* L12 Ag₃Mg, -0.8% biaxial strain in the (001) plane: PBEsol resistivity times mean free path, ρλ (in the basal plane) 8.674 10⁻¹⁶ Ω m², resistivity times mean free path, ρλ (along c) 8.421 10⁻¹⁶ Ω m², mean in-plane stress, positive in tension -0.595 GPa
* CuZr in P4/nmm, #129: PBEsol resistivity times mean free path, ρλ (in the basal plane) 9.581 10⁻¹⁶ Ω m², resistivity times mean free path, ρλ (along c) 13.39 10⁻¹⁶ Ω m²
* TiTaCN in P4/mmm, on the lattice of TiHfCN: PBEsol resistivity times mean free path, ρλ (in the basal plane) 7.399 10⁻¹⁶ Ω m², resistivity times mean free path, ρλ (along c) 7.212 10⁻¹⁶ Ω m²
* hcp Ag: PBEsol resistivity times mean free path, ρλ (in the basal plane) 7.962 10⁻¹⁶ Ω m², resistivity times mean free path, ρλ (along c) 8.733 10⁻¹⁶ Ω m²